Si–O bond-breaking reaction of the HF$_{2}$⁻ anion with the aluminum silicate cluster Si(OH)$_{3}$-OAl(OH)$_{2}$(H$_{2}$O) in water, 3 further explicit waters, etchant at 1 mol/L, associative path | r2SCAN-D4/SMD//B3LYP-D4 (remark: this method missed its lab check; includes the metal's uptake of water; the metal may hold too few waters; forms with a further bridge, which can be much lower, were left out) | Gibbs free energy change from the separated reactants to the product complex at 25 °C -27.6 kJ/mol
the aqueous cleavage of the Zn-O bond of Zn(OH)(H2O)2-OGa(OH)2(H2O) (a cluster model of an oxide of In, Ga, Zn or Sn, such as IGZO or ITO) by HF2⁻, 3 further explicit waters, etchant at 1 mol/L, a path on which the metal first binds the new group | ωB97M-V/C-PCM//B3LYP-D4 (remark: this method missed its lab check; includes the metal's uptake of water; the metal may hold too few waters; forms with a further bridge, which can be much lower, were left out) | Gibbs free energy change from the separated reactants to the product complex at 25 °C -19.1 kJ/mol
aqueous cleavage of the Si-O bond of Si(CH2SiH3)(OH)2-OSiH3 (a cluster model of a low-k film or a silane's monolayer) by HF2⁻, 3 further explicit waters, etchant at 1 mol/L, associative path | LC-ωPBE-D3(BJ)/SMD//B3LYP-D4 (remark: this method missed its lab check) | Gibbs free energy change from the separated reactants to the product complex at 25 °C 20.1 kJ/mol
wet-etch step in which aqueous HF$_{2}$⁻ breaks the Al-N bond of the AlN cluster model Al(OH)$_{2}$(H$_{2}$O)-NHAl(OH)$_{2}$(H$_{2}$O), 3 further explicit waters, etchant at 1 mol/L, a path on which the metal first binds the new group | LC-ωPBE-D3(BJ)/SMD//B3LYP-D4 (remark: this method missed its lab check; includes the metal's uptake of water; the metal may hold too few waters; forms with a further bridge, which can be much lower, were left out) | Gibbs free energy change from the separated reactants to the product complex at 25 °C -91.9 kJ/mol
the aqueous cleavage of the Si-Si bond of Si(OH)3-SiH3 (a cluster model of silicon) by OH⁻, 1 further explicit water, etchant at 1 mol/L, associative path | DLPNO-CCSD(T)/CBS//B3LYP-D4 plus ωB97M-V/SMD solvation (remark: this method missed its lab check; with so few waters the separated reactants lie too high, so the etchant seems too reactive) | Gibbs free energy change from the separated reactants to the product complex at 25 °C -140.9 kJ/mol
wet-etch step in which aqueous H$_{2}$PO$_{4}$⁻ breaks the In-O bond of the In$_{2}$O$_{3}$ cluster model In(OH)$_{2}$(H$_{2}$O)-OIn(OH)$_{2}$(H$_{2}$O), 3 further explicit waters, etchant at 1 mol/L, a path on which the metal first binds the new group | LC-ωPBE-D3(BJ)/SMD//B3LYP-D4 (remark: this method missed its lab check; includes the metal's uptake of water; the metal may hold too few waters; forms with a further bridge, which can be much lower, were left out) | Gibbs free energy change from the separated reactants to the product complex at 25 °C -53.6 kJ/mol
HCl-mediated Ge–O cleavage of Ge(OH)$_{3}$-OSiH$_{3}$ in water (cluster model for the oxide of SiGe), 3 further explicit waters, etchant at 1 mol/L, its parts already together, associative path | DLPNO-CCSD(T)/CBS//B3LYP-D4 plus ωB97M-V/SMD solvation (remark: this method missed its lab check) | Gibbs free energy change from the separated reactants to the product complex at 25 °C 9.1 kJ/mol
aqueous cleavage of the Si-Si bond of SiH3-SiH3 (a cluster model of silicon) by OH⁻ with N(CH3)4⁺, 3 further explicit waters, etchant at 1 mol/L, its parts already together, associative path | ωB97M-V/C-PCM//B3LYP-D4 (remark: this method missed its lab check) | Gibbs free energy change from the separated reactants to the product complex at 25 °C -92.8 kJ/mol
the aqueous cleavage of the Si-N bond of Si(NHSiH3)2F-NHSiH3 (a cluster model of silicon nitride) by HF with H3O⁺, 3 further explicit waters, etchant at 1 mol/L, its parts already together, associative path | PBE0-D3(BJ)/SMD//B3LYP-D4 (remark: this method missed its lab check) | Gibbs free energy change from the separated reactants to the product complex at 25 °C -65.2 kJ/mol
Si–N bond-breaking step in wet etching of silicon nitride by aqueous OH⁻ (SiF-NH at one corner of a Si$_{4}$(NH)$_{6}$ cage cluster, H at the others), 3 further explicit waters, etchant at 1 mol/L, associative path | ωB97M-V/SMD//B3LYP-D4 (remark: this method missed its lab check) | Gibbs free energy change from the separated reactants to the product complex at 25 °C -113.0 kJ/mol
scission of the Si-N bond of Si(NH$_{2}$)$_{2}$F-NHSiH$_{3}$ (a Si3N4 model cluster) by OH⁻ in aqueous solution, 2 further explicit waters, etchant at 1 mol/L, associative path | DLPNO-CCSD(T)/CBS//B3LYP-D4 plus ωB97M-V/SMD solvation (remark: this method missed its lab check) | Gibbs free energy change from the separated reactants to the product complex at 25 °C -35.6 kJ/mol
Si–C bond cleavage in Si(OH)$_{3}$-CH$_{2}$SiH$_{3}$ (SiC or SiCO cluster model) via acid hydrolysis with H$_{3}$O⁺ in water, 3 further explicit waters, etchant at 1 mol/L, dissociative path | DLPNO-CCSD(T)/CBS//B3LYP-D4 plus ωB97M-V/SMD solvation (remark: this method missed its lab check; probably too high, as the hydronium must stay beside the bond) | Gibbs free energy change from the separated reactants to the product complex at 25 °C -34.5 kJ/mol
SiH(SiH$_{3}$)$_{2}$-SiH$_{3}$ + H2O (aqueous Si–Si cleavage assisted by H2NCH2CH2NH2, Si cluster model), 3 further explicit waters, etchant at 1 mol/L, associative path | PBE0-D3(BJ)/SMD//B3LYP-D4 (remark: this method missed its lab check) | Gibbs free energy change from the separated reactants to the product complex at 25 °C -17.8 kJ/mol
wet-etch step in which aqueous HF$_{2}$⁻ breaks the Si-Ge bond of the SiGe cluster model SiH$_{2}$F-GeH$_{3}$, 3 further explicit waters, etchant at 1 mol/L, associative path | ωB97M-V/C-PCM//B3LYP-D4 (remark: this method missed its lab check) | Gibbs free energy change from the separated reactants to the product complex at 25 °C -103.1 kJ/mol
cleavage of the Si–N bond of the silicon nitride cluster model Si(OH)$_{3}$-N(SiH$_{3}$)$_{2}$ by HF in aqueous solution, 3 further explicit waters, etchant at 1 mol/L, associative path | DLPNO-CCSD(T)/CBS//B3LYP-D4 plus ωB97M-V/SMD solvation (remark: this method missed its lab check) | Gibbs free energy change from the separated reactants to the product complex at 25 °C -27.0 kJ/mol
the aqueous cleavage of the Si-F bond of Si(OSiH3)3-F (a cluster model of fluorinated SiO2) by water (helped by F⁻), 3 further explicit waters, etchant at 1 mol/L, associative path | ωB97M-V/SMD//B3LYP-D4 (remark: this method missed its lab check) | Gibbs free energy change from the separated reactants to the product complex at 25 °C 23.9 kJ/mol
Zr-O bond-breaking reaction in aqueous etching of Zr silicate by the F⁻ ion (cluster model Zr(OH)$_{3}$-OSi(OH)$_{3}$), 3 further explicit waters, etchant at 1 mol/L, a path on which the metal first binds the new group | ωB97M-V/C-PCM//B3LYP-D4 (remark: this method missed its lab check; includes the metal's uptake of water; the metal may hold too few waters; forms with a further bridge, which can be much lower, were left out) | Gibbs free energy change from the separated reactants to the product complex at 25 °C -37.2 kJ/mol
H$_{3}$PO$_{4}$-promoted hydrolytic cleavage of the Si–O bond of Si(OSiH$_{3}$)$_{2}$(NH$_{2}$)-OSiH$_{3}$ (a cluster representing silicon oxynitride) in water, 3 further explicit waters, etchant at 1 mol/L, associative path | LC-ωPBE-D3(BJ)/SMD//B3LYP-D4 (remark: this method missed its lab check) | Gibbs free energy change from the separated reactants to the product complex at 25 °C 4.4 kJ/mol
aqueous-phase Si–O bond scission in the SiO$_{2}$ model cluster Si(OSiH$_{3}$)F$_{2}$-OSiH$_{3}$ by H2O with the assistance of H$_{2}$PO$_{4}$⁻, 3 further explicit waters, etchant at 1 mol/L, associative path | LC-ωPBE-D3(BJ)/SMD//B3LYP-D4 (remark: this method missed its lab check) | Gibbs free energy change from the separated reactants to the product complex at 25 °C 23.1 kJ/mol
the aqueous cleavage of the Si-Ge bond of Si(GeH3)2(OH)-GeH3 (a cluster model of SiGe) by water, 3 further explicit waters, in pure water, associative path | LC-ωPBE-D3(BJ)/SMD//B3LYP-D4 (remark: this method missed its lab check) | Gibbs free energy change from the separated reactants to the product complex at 25 °C -54.9 kJ/mol
Al–O cleavage of [Al(OH)$_{3}$-OSi(OH)$_{3}$]⁻(aq) by HF$_{2}$⁻(aq) (Al silicate cluster model), 3 further explicit waters, etchant at 1 mol/L, a path on which the metal first binds the new group | ωB97M-V/SMD//B3LYP-D4 (remark: this method missed its lab check; continuum solvation is poor at so high a charge; includes the metal's uptake of water; the metal may hold too few waters; forms with a further bridge, which can be much lower, were left out) | Gibbs free energy change from the separated reactants to the product complex at 25 °C -1.8 kJ/mol
Si etch reaction in which HF(aq) and H$_{3}$O⁺(aq) cleave the Si-Si bond of the model cluster Si(SiH$_{3}$)$_{2}$(OH)-SiH$_{3}$, 3 further explicit waters, etchant at 1 mol/L, its parts already together, associative path | ωB97M-V/C-PCM//B3LYP-D4 (remark: this method missed its lab check; a structure keeps a stray imaginary mode) | Gibbs free energy change from the separated reactants to the product complex at 25 °C -83.8 kJ/mol
the aqueous cleavage of the Si-N bond of Si(OH)3-NHSi(OH)3 (a cluster model of silicon nitride) by F⁻, 3 further explicit waters, etchant at 1 mol/L, associative path | ωB97M-V/C-PCM//B3LYP-D4 (remark: this method missed its lab check) | Gibbs free energy change from the separated reactants to the product complex at 25 °C -22.5 kJ/mol
wet-etch step in which aqueous OH⁻ breaks the Ge-O bond of the GeO$_{2}$ cluster model GeCl(OH)$_{2}$-OGeH$_{3}$, 3 further explicit waters, etchant at 1 mol/L, associative path | LC-ωPBE-D3(BJ)/SMD//B3LYP-D4 (remark: this method missed its lab check) | Gibbs free energy change from the separated reactants to the product complex at 25 °C -29.4 kJ/mol
aqueous scission of the silicon–oxygen bond in Si(OH)F$_{2}$-OSiH$_{3}$ (a molecular model for SiO$_{2}$) by HF in the presence of H$_{3}$O⁺, 3 further explicit waters, etchant at 1 mol/L, its parts already together, associative path | r2SCAN-D4/SMD//B3LYP-D4 (remark: this method missed its lab check) | Gibbs free energy change from the separated reactants to the product complex at 25 °C 27.4 kJ/mol
cleavage of the Si–N bond of the silicon nitride cluster model Si(NH$_{2}$)$_{2}$F-NHSiH$_{3}$ by HF in aqueous solution, 6 further explicit waters, etchant at 1 mol/L, associative path | ωB97M-V/C-PCM//B3LYP-D4 (remark: this method missed its lab check) | Gibbs free energy change from the separated reactants to the product complex at 25 °C -90.0 kJ/mol
the aqueous cleavage of the Si-O bond of Si(OH)2-O in the ring Si(OH)2O(Si(OH)2O)2 (a cluster model of strained SiO2) by acid hydrolysis with H3O⁺, 3 further explicit waters, etchant at 1 mol/L, associative path | PBE0-D3(BJ)/SMD//B3LYP-D4 (remark: this method missed its lab check; probably too high, as the hydronium must stay beside the bond) | Gibbs free energy change from the separated reactants to the product complex at 25 °C 30.2 kJ/mol
aqueous Si-O bond rupture in the Si(NH$_{2}$)$_{3}$-OSiH$_{3}$ cluster model of Si oxynitride with HF$_{2}$⁻ as the etching species, 3 further explicit waters, etchant at 1 mol/L, associative path | ωB97M-V/C-PCM//B3LYP-D4 (remark: this method missed its lab check) | Gibbs free energy change from the separated reactants to the product complex at 25 °C 4.2 kJ/mol
Ge-Si bond oxidation by H$_{2}$O$_{2}$ + NH$_{3}$ in water (SiGe, cluster model Ge(SiH$_{3}$)(OH)$_{2}$-SiH$_{3}$), 3 further explicit waters, etchant at 1 mol/L, its parts already together, multistep oxidation | PBE0-D3(BJ)/SMD//B3LYP-D4 (remark: this method missed its lab check) | Gibbs free energy change from the separated reactants to the product complex at 25 °C -415.3 kJ/mol
aqueous oxidation of the Si-Si bond of SiF-Si across the dimer of a nine-atom cage cut from Si(100) and capped with H (a cluster model of silicon) by HO2⁻, 3 further explicit waters, etchant at 1 mol/L, multistep oxidation | r2SCAN-D4/SMD//B3LYP-D4 (remark: this method missed its lab check) | Gibbs free energy change from the separated reactants to the product complex at 25 °C -523.5 kJ/mol
the aqueous cleavage of the Si-Ge bond of Si(GeH3)(OH)2-GeH3 (a cluster model of SiGe) by F⁻, 3 further explicit waters, etchant at 1 mol/L, associative path | ωB97M-V/SMD//B3LYP-D4 (remark: this method missed its lab check) | Gibbs free energy change from the separated reactants to the product complex at 25 °C -71.4 kJ/mol
cleavage of the Si–Si bond in the Si cluster model SiH(OH)$_{2}$-SiH$_{3}$ by aqueous HF$_{2}$⁻, 3 further explicit waters, etchant at 1 mol/L, associative path | ωB97M-V/C-PCM//B3LYP-D4 (remark: this method missed its lab check) | Gibbs free energy change from the separated reactants to the product complex at 25 °C -115.4 kJ/mol